{"formula": "Cu2SiSe3", "sg": "Imm2", "case": "neutral selenium vacancy (VSe) (next to 3 Cu and 1 Si), 30-site supercell", "xc": "DFT-r2SCAN", "N(E) within ~0.4 eV of E_F [states/eV per atom]": 0.113}
{"formula": "Be2SnPbPAs3", "sg": "P1", "xc": "DFT-PBEsol", "E_f [eV per atom]": -0.09}
{"formula": "Pt5NiCu4", "sg": "P4/mmm", "xc": "DFT-r2SCAN", "net magnetic moment μ [μB/atom]": 0.20}
{"formula": "LaPdSiGe", "sg": "Amm2", "xc": "optB88-vdW", "remark": "doubtful: it includes the strain energy of another functional's geometry", "mixing energy relative to LaPdGe2 and LaPdSi2 in the Cmcm structure [meV atom⁻¹]": 11.19}
{"formula": "Al2Ge2O7", "sg": "P21/c", "xc": "rigid-ion Morse (force field)", "min. optical phonon freq. at Γ (imag. as negative) [cm^-1]": 92.28}
{"formula": "Ta2NbAl9", "sg": "I4/mmm", "case": "neutral aluminum-on-niobium antisite (AlNb), 48-site supercell", "xc": "DFT-r2SCAN", "mean outward displacement of first-shell atoms from the defect site [Å]": 0.011, "largest host-atom relaxation distance [Å]": 0.030}
{"formula": "In2Sb2Se3Te3", "sg": "C2/m", "case": "2D form, number of layers: 2", "xc": "DFT (LDA)", "valence band maximum below the vacuum level [eV]": 5.40}
{"formula": "Ca3RhZn3", "sg": "P-1", "case": "aluminum on the zinc site (AlZn) (3-fold site), substitution level 1/12", "xc": "DFT-HSE06", "substitutional energy [eV]": -0.64}
{"formula": "Hf2ZnSi", "sg": "P-1", "case": "nickel on the silicon site (NiSi), substitution level 1/8", "xc": "DFT-PBEsol", "substitutional energy [eV]": 1.67}
{"formula": "Si2GeN4", "sg": "P21/m", "case": "neutral N vacancy (site 2 of 4), 28-atom cell", "xc": "DFT-PBEsol", "remark": "doubtful", "total magnetization of the cell [μB]": 0.333, "highest spin moment of any atom [μB]": 0.071}
{"formula": "Mg2ZnGa9", "sg": "P4/mmm", "case": "neutral Mg vacancy, 24-atom cell, from the pure elements", "xc": "SevenNet-0 (machine-learned potential)", "formation energy [eV]": 0.47}
{"formula": "Cd5B3O9Cl", "sg": "Cm", "case": "neutral B vacancy (site 2 of 2), 36-atom cell", "xc": "r2SCAN+D4", "total magnetization of the cell [μB]": 1, "highest spin moment of any atom [μB]": 0.366}